Simulation summary

Compound, Symmetry, Case, Theory, Remark, Result
Cu (copper), Fm-3m, "W_Cu-O_i pair, 108-site supercell, 4.11 Å apart, sharing 1 host neighbour, O beside 6 Cu", PBEsol on rescaled r2SCAN geometries, not checked against measurements, binding energy (positive if they attract) 0.061 eV
amorphous oxide with a metal composition of In:Ga:Zn = 2:1:1, -, "Zn atom (bonded to 4 O; 3.92 Å from the defect) at an O vacancy (charge +2; the missing O was bonded to 4 In; nearest metals In at 2.1 Å, In at 2.2 Å, In at 2.6 Å, In at 2.9 Å and In at 3.5 Å)", HSE06 on r2SCAN geometries, such values missed their lab check; a learned potential made the glass, quadrupole coupling C_Q of ⁶⁷Zn 20.6 MHz
"aqueous conversion of [Fe(C3H4N2)(OH)(H2O)4]⁺ (octahedral, quintet, ligand bound by 1 ring N, protonated at ring N) to [Fe(C3H4N2)(OH)(H2O)2]⁺ (tetrahedral, quintet, ligand bound by 1 ring N, protonated at ring N)", -, "balanced by liquid water; ligand, in any protonation state: pyrazole", PBE0-D3(BJ)/SMD//B3LYP-D4 with no outer waters, not checked against measurements, standard Gibbs energy change at 25 °C 7.9 kJ/mol
face-centered cubic elemental rhodium, -, "Mg–vacancy pair moving on the Rh sublattice, path: the lowest for long-range travel", RPBE, the same calculation in PBEsol missed its lab check, migration volume (positive if pressure raises the barrier) 3.0 Å³; slope of the migration barrier with tensile biaxial strain in the (111) plane (minimum over orientations) -81 meV/%; slope of the migration barrier with tensile biaxial strain in the (111) plane (maximum over orientations) -53 meV/%; slope of the migration barrier with tensile strain under uniaxial stress along [100] (minimum over orientations) -122 meV/%; slope of the migration barrier with tensile strain under uniaxial stress along [100] (maximum over orientations) 50 meV/%
free-standing 2H-WS2 monolayer with Ag at the S site, -, -, r2SCAN+rVV10 with spin–orbit coupling, such values missed their lab check, transition level above valence band (+1/0) 0.53 eV; transition level below conduction band (+1/0) 1.18 eV; transition level relative to the vacuum level (+1/0) -5.19 eV; transition level above valence band (0/-1) 1.62 eV; transition level below conduction band (0/-1) 0.09 eV; transition level relative to the vacuum level (0/-1) -4.11 eV
"Pca21-phase HfO2 in which Ce fills adjacent cation planes normal to b in turn, on 12.5% of the cation sites", -, "stress-free, Hf28Ce4O64 cell", PBEsol, not checked against measurements, mean optical permittivity 5.49
"Cd–Cd pair (neutral atoms, isolated)", -, "lowest electronic state found, relative to the separate atoms", scalar-relativistic CCSD(T), not checked against measurements, interaction energy (1.1 Å apart) 175.2 eV; interaction energy (1.2 Å apart) 116.6 eV; interaction energy (1.3 Å apart) 77.21 eV; interaction energy (1.4 Å apart) 50.78 eV; interaction energy (1.5 Å apart) 33.65 eV; interaction energy (1.6 Å apart) 22.30 eV
gaseous WSF4⁺, -, "doublet, cation of: tetrafluorosulfidotungsten", ωB97X-D3(BJ), -, largest F-W-S angle 116 degrees
the reaction cyclo[CCHCHCHCH]* → cyclo[CCCHCHCH]* + H* on Si-terminated Mo3Si(110), -, -, r2SCAN+rVV10//rev-vdW-DF2, the same calculation in rev-vdW-DF2 missed its lab check, activation barrier from the adsorbed reactant 1.04 eV
NbC (columbium carbide), Fm-3m, "neutral C monovacancy (VC), rich limits set by the pure elements or spontaneous vacancies, ignoring other compounds", r2SCAN, not checked against measurements, formation energy (Nb-rich) 0.00 eV; formation energy (C-rich) 0.06 eV
"H2O adsorbed on bare θ-TaN(0001), ending in Ta", -, "coverage 1.12 per nm², intact", r2SCAN+rVV10, "the surface is metastable, as it has a lower form; at best metastable, as a reacted form is lower in r2SCAN+rVV10", shortest bond from adsorbate O to surface Ta 2.24 Å; largest change in O-H bond length on adsorption 0.011 Å
gas-phase dissociative ionization e⁻ + AuMe(PMe3) → AuMe + PMe3⁺ + 2 e⁻, -, -, B2GP-PLYP-D3(BJ)//ωB97X-D3(BJ), not checked against measurements, thermochemical threshold energy at 0 K 9.78 eV
uncovered (110) face of molybdenum, -, "Si atom (bonded to 3 H and N, and to 2 Mo of the surface) of intact adsorbed trisilylamine, coverage 0.89 per nm²", PBEsol ΔSCF on r2SCAN+rVV10 geometries, "not checked against measurements; partly dissociated, with a bond stretched by over 18%; at best metastable, as a reacted form is lower", "core-level Si 2p3/2 binding-energy shift (relative to Si bonded to 3 H and N in gaseous SiH3(NSi2H6), after adding the adsorbate-free surface's work function) -1.91 eV"
a-SiO2 (4.1 OH/nm²), -, "band of the C-C stretch of CH bonded to two C (mixed with the skeletal bend at CH bonded to two C; bend of CH bonded to two C; the 4th highest in wavenumber of 4 such; one mode per cell) at the reacting site after the step O-H* + SiPh(OMe)3 → O-SiPh(OMe)2* + MeOH, 1.5 nm² cell", r2SCAN+rVV10, "such values missed their lab check in r2SCAN+rVV10; one small patch, and a learned potential made the glass; the product may have lower forms", harmonic wavenumber 1052 cm-1; harmonic wavenumber with D in place of H 856 cm-1
gas-phase reaction SiH3(CH2SiMe3) → SiH2 + SiMe4, -, -, transition-state theory on ωB97M-V//PBE0-D3(BJ), not checked against measurements, log10 of the high-pressure rate constant in s⁻¹ (200 °C) -19.2; log10 of the high-pressure rate constant in s⁻¹ (300 °C) -13.5; log10 of the high-pressure rate constant in s⁻¹ (400 °C) -9.4
amorphous HfO2 with 6.7 OH per nm², -, "reaction C4H4N* + H* → pyrrole at a full inhibitor layer of pyrrole (bound by pyrrole + OH* → C4H4N* + H2O; 3.3 per nm²), 1.19 nm² cell", transition-state theory on HSE06-D3(BJ)//r2SCAN+rVV10, r2SCAN+rVV10 missed its lab check on layers' densities and losses; one patch of a glass that a learned potential made, Arrhenius activation energy of the forward reaction (250 °C) 0.49 eV; log10 of the rate constant of the forward reaction in s⁻¹ (250 °C) 8.2; log10 of the reverse rate constant in s⁻¹ (250 °C) 11.3; Arrhenius activation energy of desorption of the gaseous product (250 °C) 0.66 eV; log10 of the rate constant of desorption of the gaseous product in s⁻¹ (250 °C) 10.4
fluorinated α-Al2O3(0001) with 15.3 F/nm², -, "ligand transfer F* + Zn(CH3)2 → CH3* + ZnF(CH3), which hands CH3 to a top Al atom (originally bonded to 3 O and 3 F), 1.37 nm² cell", RPBE//r2SCAN+rVV10, not checked against measurements; a surface atom is also pulled from its site; the product has a lower form, reaction energy (from the separated reactants to the separated products) 2.21 eV; desorption energy of the gaseous product 0.68 eV
bare Ru(0001), -, "reaction [C4H7O2]* + Hf(NMe2)4 → NMe2* + [C4H7O2]Hf(NMe2)3* (Hf(NMe2)4 = tetrakis(dimethylamido)hafnium) at a full inhibitor layer of butanoic acid (bound by nPrCOOH → C4H7O2* + ½ H2; 6.3 per nm²), 1.57 nm² cell, gas at 10 Pa", transition-state theory on r2SCAN+rVV10, "not checked against measurements; a surface atom is drawn up, over an unknown barrier; from a constrained structure, not a true saddle; the final products' energy is unknown; with estimated vibrations", "log10 of the net rate per site in s⁻¹, ignoring competing reactions (150 °C) -107.0; log10 of the net rate per site in s⁻¹, ignoring competing reactions (250 °C) -87.8; log10 of the net rate per site in s⁻¹, ignoring competing reactions (350 °C) -74.8"
solid As4O6 (SMILES O1[As]2O[As]3O[As]1O[As](O2)O3), -, "molecular crystal, space group Fd-3m, 2 formula units per primitive cell", rev-vdW-DF2, this method missed its lab check on differences between like compounds, change in zero-point energy on sublimation -2.2 kJ/mol
polar orthorhombic (Pca21) HfO2 with Gd on 3.12% of the cation sites and Ta on 3.12% of the cation sites, -, "stress-free, one quasi-random Hf30GdTaO64 cell, lowest unconstrained path found for polarization reversal in 32 formula units", r2SCAN+rVV10, 4f levels left out, volume per cation site (at the transition state) 33.03 Å³; calculated band gap (at the transition state) 4.25 eV
CrOCl3 + Cl⁻ channel of DEA to gaseous CrOCl4, -, -, ωB97M-V//ωB97X-D3(BJ), not checked against measurements; spin-contaminated, thermochemical threshold energy at 0 K -3.03 eV
(100)-oriented Si0.5Ge0.5 with a 2×1 surface whose dimer atoms each carry one H, -, "etch step (*Ge)(*GeH)(*Si)SiH + H2O(g) → (*Ge)(*GeH)SiH(OH) + *SiH (H2O breaking the Si-Si back bond), at the Si that starts bonded to H at 1.49, Si at 2.36, Ge at 2.40 and Ge at 2.45 Å, whose 2.36 Å bond breaks, 1.22 nm² cell", HSE06-D3(BJ)//r2SCAN+rVV10 with a ωB97M-V cluster correction, r2SCAN+rVV10 missed its lab check on barriers; one random arrangement of the alloy, activation barrier (from the adsorbed state) 1.66 eV; transition-state energy (relative to the separated reactants) 1.40 eV; reverse barrier 1.63 eV; overall barrier (largest rise from any state to a later one) 1.66 eV
excess Al atom in non-crystalline Ru50Ti50, -, "relaxed from the largest voids, mean over sites", r2SCAN, this method missed its lab check; a learned potential made the glass; other atoms move most in some hops; some hops don't start from their lowest state; the glass settled further at some sites; single hops understate the barrier to diffusion, barrier of the easiest single hop 1.43 eV
the gas-phase ion-pair formation e⁻ + CuCl(OH) → Cu(OH)⁺ + Cl⁻ + e⁻, -, -, r2SCAN-D4//ωB97X-D3(BJ), not checked against measurements, thermochemical threshold energy at 0 K 9.21 eV